{"compound": "Ti3SiN", "space_group": "Cmcm", "system": "dilute Sn solute", "method": "r2SCAN", "remark": "it replaces Si", "E_sol at the solubility limit [eV]": 0.53, "ΔV on adding the solute [Å³ per solute atom]": 8.5}
{"compound": "AuGaS2", "space_group": "Cc", "system": "S vacancy, site 4a at 0.26 0.17 0.77", "method": "r2SCAN with HSE06 band edges", "remark": "further charges may be stable", "unpaired electron count at charge 0": 0.00, "unpaired electron count at charge -1": 1}
{"compound": "hexagonal La-Pd compound LaPd₅(0001) surface", "space_group": "P6/mmm, hexagonal", "system": "terminated by LaPd₂ over 3 Pd", "method": "r2SCAN", "E_vac − E_F [eV]": 4.02}
{"compound": "ScAlCO", "space_group": "P63mc", "system": "C vacancy", "method": "r2SCAN with HSE06 band edges", "remark": "further charges may be stable", "(+2/+1) level relative to the valence band maximum [eV]": 1.60, "(+2/+1) level's depth below the conduction band minimum [eV]": 0.57}
{"compound": "hexagonal ScIr₃B₂ (scandium iridium boride)", "space_group": "P6/mmm, hexagonal", "system": "(112̄1) surface plane, terminated by ScIr₂B₂ over Ir", "method": "r2SCAN", "E_vac − E_F [eV]": 4.93}
{"compound": "tetragonal O4 Si1 Zr1", "space_group": "I4₁/amd, tetragonal", "system": "Gd-on-Zr substitution (Gd(Zr))", "method": "r2SCAN with HSE06 band edges", "remark": "further charges may be stable", "zero-phonon line energy E_ZPL for capture of an electron by the defect with charge 0 [eV]": 5.64, "relaxation energy E_rel (electron capture, initial charge 0) [eV]": 1.02, "mean phonon energy E_ph for capture of an electron by the 0 charge state [meV]": 75, "lower bound to the Huang-Rhys S factor for electron capture at a centre in charge state 0": 13.7, "classical activation energy for non-radiative electron capture by a centre of charge 0 [eV]": 5.21, "vertical emission energy for radiative electron capture by the 0 state [eV]": 4.62}
{"compound": "orthorhombic Cl1 O3 Se1 Sm1", "space_group": "Pnma, orthorhombic", "system": "F-on-O substitution (F(O)), site 4c at 0.25 0.25 0.81", "method": "r2SCAN with HSE06 band edges", "remark": "further charges may be stable", "zero-phonon line energy E_ZPL for capture of an electron by the defect with charge +1 [eV]": 3.27, "relaxation energy E_rel (electron capture, initial charge +1) [eV]": 1.92, "mean phonon energy E_ph for capture of an electron by the +1 charge state [meV]": 55, "lower bound to the Huang-Rhys S factor for electron capture at a centre in charge state +1": 35.1, "classical activation energy for non-radiative electron capture by a centre of charge +1 [eV]": 0.24, "vertical emission energy for radiative electron capture by the +1 state [eV]": 1.35}
{"compound": "tetragonal PtS (platinum sulfide)", "space_group": "P4₂/m, tetragonal", "system": "interstitial S (Sᵢ)", "method": "HSE06", "(+1/0) level relative to the valence band maximum [eV]": 0.66, "(+1/0) level's depth below the conduction band minimum [eV]": 0.59}
{"compound": "rutile-type PdF₂(102) surface", "space_group": "P4₂/mnm, tetragonal", "system": "terminated by F over Pd, from the bulk band edges", "method": "r2SCAN", "electron affinity χ [eV]": 5.34}
{"compound": "orthorhombic Cu₂O (copper oxide)", "space_group": "Cmcm, orthorhombic", "system": "(010) surface plane, terminated by Cu over O", "method": "r2SCAN", "scalar surface stress ½ Tr f (positive if tensile) [N/m]": 0.1}
{"compound": "orthorhombic P", "space_group": "Cmce, orthorhombic", "method": "r2SCAN+rVV10", "energy of exfoliation [meV Å⁻²]": 24.9, "E_exf [meV atom⁻¹]": 92, "ionisation energy of the monolayer [eV]": 5.19, "χ (monolayer) [eV]": 4.17, "layer thickness d (between outermost atomic centres) [Å]": 2.09}
{"compound": "ScAg2Al", "space_group": "Fm-3m", "system": "dilute Mg solute", "method": "r2SCAN", "remark": "it replaces Al", "E_sol at the solubility limit [eV]": 0.27, "ΔV on adding the solute [Å³ per solute atom]": 4.6, "vacancy–solute binding energy at the most strongly binding neighbor site [eV]": -0.09}
{"compound": "monoclinic B4 Ba2 O11 Sc2", "space_group": "C2/c, monoclinic", "system": "interstitial H (Hᵢ), in the growth that favours it most", "method": "r2SCAN with HSE06 band edges", "defect formation enthalpy with the Fermi energy at midgap [eV]": 1.01}
{"compound": "triclinic K₂Ni(H₂P₂O₇)₂·2H₂O(001) surface", "space_group": "P1̄, triclinic", "system": "terminated by O over H, O and HO, from the bulk band edges", "method": "HSE06", "electron affinity χ [eV]": 1.92}
{"compound": "tetragonal ordered Mg₀.₄Cd₀.₆Se(001) surface", "space_group": "I4̄m2, tetragonal", "system": "terminated by half a layer of Cd over Se, Mg, Se, Cd, Se and Cd, from the bulk band edges", "method": "HSE06", "IP [eV]": 6.25}
{"compound": "4H-SiC", "system": "Mg–vacancy defect pair (Mg(Si)–Vac(Si))", "method": "r2SCAN", "remark": "Mg_Si–v_Si(-2) can rearrange into a lower defect; Mg_Si–v_Si can rearrange into a lower defect; v_Si can rearrange into a lower defect", "association energy (Mg(Si)′′ + Vac(Si)× -> (Mg(Si)–Vac(Si))′′, energy released on pairing) [eV]": -0.19}
{"compound": "trigonal SrCa₂O₃ (strontium calcium oxide)", "space_group": "P3̄m1, trigonal", "system": "(101̄1) surface plane, terminated by half a layer of Sr over O", "method": "r2SCAN", "γ_surf [J m-2]": 1.03}
{"compound": "HfZrO4", "space_group": "Pc", "system": "La on Hf's site next to Ta on Hf's site, an ordered alloy", "method": "HSE06", "remark": "some electrons of La_Hf–Ta_Hf(-3) may be the host's own; some electrons of La_Hf–Ta_Hf(-4) may be the host's own", "(−3/−4) level relative to the valence band maximum [eV]": 5.28, "(−3/−4) level's depth below the conduction band minimum [eV]": 0.31}
{"compound": "orthorhombic La-Ni-Al compound La₅Ni₂Al₃(110) surface", "space_group": "Cmcm, orthorhombic", "system": "terminated by La over La₂Al", "method": "r2SCAN", "γ_surf [J m-2]": 0.89}
{"compound": "trigonal EuAl₂Ge₂ (europium aluminum germanide)", "space_group": "P3̄m1, trigonal", "system": "(101̄0) surface plane, terminated by Eu over AlGe and, on the other side, terminated by AlGe over AlGe", "method": "r2SCAN", "mean specific surface energy [J m-2]": 1.07, "mean tensile surface stress τ (in-plane average) [N/m]": 0.6}
{"compound": "tetragonal Zn₃MnSe₄ (zinc manganese selenide)", "space_group": "I4̄2m, tetragonal", "system": "(102) surface plane, terminated by Zn₃MnSe₄ over Zn₃MnSe₄", "method": "r2SCAN", "γ_surf [J m-2]": 0.44}
{"compound": "β-PbO", "space_group": "Pbcm", "system": "Pm on Pb's site", "method": "r2SCAN+rVV10 with HSE06 band edges", "remark": "4f levels left out", "(+1/0) level relative to the valence band maximum [eV]": 2.95, "(+1/0) level's depth below the conduction band minimum [eV]": 0.01}
{"compound": "orthorhombic F2 Ni1 O4(010) surface", "space_group": "Pca2₁, orthorhombic", "system": "terminated by half a layer of O over O, F, Ni, O, OF, OF, O, Ni, F, O, 2 O and O, from the bulk band edges", "method": "r2SCAN+rVV10", "electron affinity χ [eV]": 5.61}
{"compound": "alpha-CsCl(211) surface", "system": "terminated by CsCl over CsCl", "method": "r2SCAN+rVV10", "outward displacement of the outermost Cs atoms relative to the slab centre [Å]": -0.04, "outward displacement of the outermost Cl atoms relative to the slab centre [Å]": -0.03}
{"compound": "BiI3", "space_group": "P-31m", "system": "interstitial Bi", "method": "HSE06", "remark": "further charges may be stable", "(+3/+1) level relative to the valence band maximum [eV]": 1.71, "(+3/+1) level's depth below the conduction band minimum [eV]": 1.17, "(+1/−1) level relative to the valence band maximum [eV]": 1.75, "(+1/−1) level's depth below the conduction band minimum [eV]": 1.13}
{"compound": "cubic InP", "space_group": "F4̄3m, cubic", "system": "Fe-on-In substitution (Fe(In))", "method": "DD-RSH-CAM", "zero-phonon line energy E_ZPL for capture of an electron by the defect with charge 0 [eV]": 0.92, "relaxation energy E_rel (electron capture, initial charge 0) [eV]": 0.35, "mean phonon energy E_ph for capture of an electron by the 0 charge state [meV]": 24, "lower bound to the Huang-Rhys S factor for electron capture at a centre in charge state 0": 14.6, "classical activation energy for non-radiative electron capture by a centre of charge 0 [eV]": 0.23, "vertical emission energy for radiative electron capture by the 0 state [eV]": 0.57}
{"compound": "rhombohedral In1 Si1 Te1", "space_group": "R3̄m, rhombohedral", "system": "Sb-on-Te substitution (Sb(Te)), in the growth that favours it most", "method": "r2SCAN+rVV10 with HSE06 band edges", "defect formation enthalpy with the Fermi energy at midgap [eV]": 0.66}
{"compound": "monoclinic InAl₂P₃ (indium aluminum phosphide)", "space_group": "Cc, monoclinic", "system": "Co-on-In substitution (Co(In))", "method": "r2SCAN with HSE06 band edges", "unpaired electron count at charge +1": 1, "unpaired electron count at charge 0": 2, "unpaired electron count at charge -1": 3}
{"compound": "monoclinic InGaZnO₄ (indium gallium zinc oxide)", "space_group": "P2/m, monoclinic", "system": "Hf–vacancy defect pair (Hf(In)–Vac(Ga)), an ordered alloy", "method": "HSE06", "remark": "Hf_In–v_Ga(+2) can rearrange into a lower defect; the host may rearrange around Hf_In–v_Ga(+2); Hf_In–v_Ga can rearrange into a lower defect; another spin is within 0.1 eV", "defect magnetic moment μ in the q = +2 state [μ_B]": 0}
{"compound": "bytízite (Cu₃SbSe₃)", "system": "neutral Cu vacancy defect (Vac(Cu)), site 4c at 0.21 0.25 0.05, Cu-rich", "method": "r2SCAN", "ΔE_f [eV]": -0.29}
{"compound": "trigonal Sr₂MgH₆ (strontium magnesium hydride)", "space_group": "P3̄m1, trigonal", "system": "Mg vacancy defect (Vac(Mg)), in equilibrium with the phases into which the crystal would decompose", "method": "r2SCAN with HSE06 band edges", "remark": "further charges may be stable", "E_form at the VBM (q = +2) [eV]": -0.58, "E_form at the VBM (q = +1) [eV]": 1.85, "E_form at the VBM (q = 0) [eV]": 2.46, "E_form at the VBM (q = -2) [eV]": 7.03}
{"compound": "tetragonal Nb-Mo-Rh compound Nb₂MoRh(100) surface", "space_group": "P4/mmm, tetragonal", "system": "terminated by MoRh over 2 Nb", "method": "r2SCAN", "E_vac − E_F [eV]": 3.89}